Simulation summary

When Li<sub>2</sub>TaNbO<sub>6</sub> (P4mm) is calculated with r2SCAN (remark: signs depend on the cell's orientation), the piezoelectric stress coefficient (e15) is 1.40 C/m², the piezoelectric stress coefficient (e31) is 0.38 C/m² and the piezoelectric stress coefficient (e33) is 3.01 C/m².
We ran r²SCAN and HSE06 on La<sub>3</sub>NiGaS<sub>7</sub> (P6<sub>3</sub>) (remark: signs depend on the cell's orientation) and found that its piezoelectric stress coefficient (e14) is -0.07 C/m², its piezoelectric stress coefficient (e15) is 0.09 C/m², its piezoelectric stress coefficient (e31) is 0.19 C/m² and its piezoelectric stress coefficient (e33) is -1.59 C/m².
We ran r2SCAN on Nb4Co5As5 (I-4) (remark: signs depend on the cell's orientation) and found that its piezoelectric stress coefficient (e14) is 0.20 C/m², its piezoelectric stress coefficient (e15) is -0.14 C/m², its piezoelectric stress coefficient (e31) is -0.12 C/m² and its piezoelectric stress coefficient (e36) is 0.18 C/m².
We ran r²SCAN+rVV10 and r²SCAN on Cu<sub>2</sub>SiTe<sub>3</sub> (Cc) (remark: signs depend on the cell's orientation) and found that its piezoelectric stress coefficient (e11) is -0.02 C/m², its piezoelectric stress coefficient (e12) is 0.08 C/m², its piezoelectric stress coefficient (e13) is -0.02 C/m², its piezoelectric stress coefficient (e15) is -0.04 C/m², its piezoelectric stress coefficient (e24) is -0.03 C/m² and its piezoelectric stress coefficient (e26) is 0.08 C/m².
When AuAsOS (P21) is calculated with r2SCAN (remark: signs depend on the cell's orientation), the piezoelectric stress coefficient (e14) is -0.05 C/m², the piezoelectric stress coefficient (e16) is 0.01 C/m², the piezoelectric stress coefficient (e21) is -0.01 C/m², the piezoelectric stress coefficient (e22) is 0.03 C/m², the piezoelectric stress coefficient (e23) is -0.01 C/m² and the piezoelectric stress coefficient (e25) is -0.06 C/m².
When Ag<sub>3</sub>SF (R3) is calculated with r2SCAN (remark: signs depend on the cell's orientation), the piezoelectric stress coefficient (e11) is -0.31 C/m², the piezoelectric stress coefficient (e14) is 0.14 C/m², the piezoelectric stress coefficient (e15) is -0.30 C/m², the piezoelectric stress coefficient (e22) is 0.02 C/m², the piezoelectric stress coefficient (e31) is -1.20 C/m² and the piezoelectric stress coefficient (e33) is -0.26 C/m².
We ran r2SCAN on MgZnO<sub>2</sub> (P3m1) (remark: signs depend on the cell's orientation) and found that its piezoelectric stress coefficient (e15) is 0.44 C/m², its piezoelectric stress coefficient (e22) is -0.01 C/m², its piezoelectric stress coefficient (e31) is 0.61 C/m² and its piezoelectric stress coefficient (e33) is -1.51 C/m².
When YAuTe<sub>2</sub> (Cm) is calculated with r²SCAN+rVV10 and r²SCAN (remark: signs depend on the cell's orientation), the piezoelectric stress coefficient (e31) is -0.16 C/m², the piezoelectric stress coefficient (e32) is -0.46 C/m², the piezoelectric stress coefficient (e33) is -0.74 C/m² and the piezoelectric stress coefficient (e35) is 0.28 C/m².
When TaSb<sub>3</sub>O<sub>8</sub> (Pc) is calculated with r2SCAN (remark: signs depend on the cell's orientation), the piezoelectric stress coefficient (e31) is 1.95 C/m², the piezoelectric stress coefficient (e32) is 0.82 C/m², the piezoelectric stress coefficient (e33) is 0.33 C/m² and the piezoelectric stress coefficient (e35) is 0.03 C/m².
When Co<sub>4</sub>SnS<sub>8</sub> (F-43m) is calculated with r2SCAN (remark: signs depend on the cell's orientation), the piezoelectric stress coefficient (e14) is 0.05 C/m².
When BiCuPtS3 (P212121) is calculated with r2SCAN (remark: signs depend on the cell's orientation), the piezoelectric stress coefficient (e14) is -0.19 C/m², the piezoelectric stress coefficient (e25) is 0.11 C/m² and the piezoelectric stress coefficient (e36) is 0.07 C/m².
When MnZrSnO<sub>6</sub> (P4<sub>2</sub>nm) is calculated with r²SCAN+U and HSE06 (remark: signs depend on the cell's orientation), the piezoelectric stress coefficient (e15) is -0.04 C/m², the piezoelectric stress coefficient (e31) is 0.09 C/m² and the piezoelectric stress coefficient (e33) is -0.10 C/m².
We ran r²SCAN+rVV10 and r²SCAN on GeTeSe (P1) (remark: signs depend on the cell's orientation) and found that its piezoelectric stress coefficient (e11) is -0.12 C/m², its piezoelectric stress coefficient (e12) is 0.11 C/m², its piezoelectric stress coefficient (e13) is 0.13 C/m², its piezoelectric stress coefficient (e14) is -0.05 C/m², its piezoelectric stress coefficient (e15) is -0.06 C/m² and its piezoelectric stress coefficient (e16) is -0.16 C/m².
When BaFeF<sub>4</sub> (Cmc2<sub>1</sub>) is calculated with PBEsol+U (remark: signs depend on the cell's orientation), the piezoelectric stress coefficient (e15) is -0.05 C/m², the piezoelectric stress coefficient (e24) is 0.50 C/m², the piezoelectric stress coefficient (e31) is 0.02 C/m², the piezoelectric stress coefficient (e32) is -0.18 C/m² and the piezoelectric stress coefficient (e33) is -0.43 C/m².
When nchwaningite (Mn<sub>2</sub>SiO<sub>3</sub>(OH)<sub>2</sub>·H<sub>2</sub>O) is calculated with r²SCAN+U+rVV10 and HSE06 (remark: signs depend on the cell's orientation), the piezoelectric stress coefficient (e15) is 0.28 C/m², the piezoelectric stress coefficient (e24) is 0.06 C/m², the piezoelectric stress coefficient (e31) is 0.39 C/m², the piezoelectric stress coefficient (e32) is 0.30 C/m² and the piezoelectric stress coefficient (e33) is 0.28 C/m².
When Pb<sub>3</sub>Zr<sub>2</sub>TiO<sub>9</sub> (Cm) is calculated with r2SCAN (remark: signs depend on the cell's orientation), the piezoelectric stress coefficient (e11) is 3.24 C/m², the piezoelectric stress coefficient (e12) is 1.59 C/m², the piezoelectric stress coefficient (e13) is -0.74 C/m², the piezoelectric stress coefficient (e15) is 0.55 C/m², the piezoelectric stress coefficient (e24) is -1.53 C/m² and the piezoelectric stress coefficient (e26) is 4.60 C/m².
When In<sub>3</sub>MoO<sub>7</sub> (P2<sub>1</sub>) is calculated with r²SCAN+U and HSE06 (remark: signs depend on the cell's orientation), the piezoelectric stress coefficient (e14) is 0.10 C/m², the piezoelectric stress coefficient (e16) is 0.56 C/m², the piezoelectric stress coefficient (e21) is -0.38 C/m², the piezoelectric stress coefficient (e22) is 2.39 C/m², the piezoelectric stress coefficient (e23) is 1.97 C/m² and the piezoelectric stress coefficient (e25) is 0.09 C/m².
We ran r²SCAN+rVV10 and r²SCAN on InPSSe3 (P1) (remark: signs depend on the cell's orientation) and found that its piezoelectric stress coefficient (e11) is 0.04 C/m², its piezoelectric stress coefficient (e12) is 0.06 C/m², its piezoelectric stress coefficient (e13) is 0.04 C/m², its piezoelectric stress coefficient (e14) is 0.02 C/m², its piezoelectric stress coefficient (e15) is -0.02 C/m² and its piezoelectric stress coefficient (e16) is 0.02 C/m².
We ran r²SCAN+U and HSE06 on SrCaMnGaO<sub>5</sub> (C2) (remark: signs depend on the cell's orientation) and found that its piezoelectric stress coefficient (e14) is -0.09 C/m², its piezoelectric stress coefficient (e16) is -0.27 C/m², its piezoelectric stress coefficient (e21) is -0.33 C/m², its piezoelectric stress coefficient (e22) is 0.95 C/m², its piezoelectric stress coefficient (e23) is -0.11 C/m² and its piezoelectric stress coefficient (e25) is -0.14 C/m².
When mullite-type Al<sub>5</sub>O<sub>6</sub>(BO<sub>3</sub>) is calculated with r2SCAN (remark: signs depend on the cell's orientation), the piezoelectric stress coefficient (e15) is 0.02 C/m², the piezoelectric stress coefficient (e24) is 0.11 C/m², the piezoelectric stress coefficient (e31) is -0.04 C/m², the piezoelectric stress coefficient (e32) is 0.10 C/m² and the piezoelectric stress coefficient (e33) is -0.13 C/m².
When hexagonal WSi<sub>2</sub> (P6<sub>2</sub>22) is calculated with r2SCAN (remark: signs depend on the cell's orientation), the piezoelectric stress coefficient (e14) is -0.77 C/m².
We ran r²SCAN+U and HSE06 on TaV<sub>2</sub>MoO<sub>6</sub> (R3) (remark: signs depend on the cell's orientation) and found that its piezoelectric stress coefficient (e11) is 0.20 C/m², its piezoelectric stress coefficient (e14) is 0.34 C/m², its piezoelectric stress coefficient (e15) is -0.60 C/m², its piezoelectric stress coefficient (e22) is 0.07 C/m², its piezoelectric stress coefficient (e31) is -0.30 C/m² and its piezoelectric stress coefficient (e33) is -0.50 C/m².
When ZnIn<sub>2</sub>GeO<sub>6</sub> (R3) is calculated with r2SCAN (remark: signs depend on the cell's orientation), the piezoelectric stress coefficient (e11) is -0.28 C/m², the piezoelectric stress coefficient (e14) is 0.19 C/m², the piezoelectric stress coefficient (e15) is -0.55 C/m², the piezoelectric stress coefficient (e22) is -0.13 C/m², the piezoelectric stress coefficient (e31) is -1.76 C/m² and the piezoelectric stress coefficient (e33) is -2.79 C/m².
We ran r²SCAN+U and HSE06 on Zn<sub>2</sub>FeWO<sub>6</sub> (P1) (remark: signs depend on the cell's orientation) and found that its piezoelectric stress coefficient (e11) is -0.43 C/m², its piezoelectric stress coefficient (e12) is 0.43 C/m², its piezoelectric stress coefficient (e13) is 0.06 C/m², its piezoelectric stress coefficient (e14) is -0.22 C/m², its piezoelectric stress coefficient (e15) is 0.64 C/m² and its piezoelectric stress coefficient (e16) is 0.08 C/m².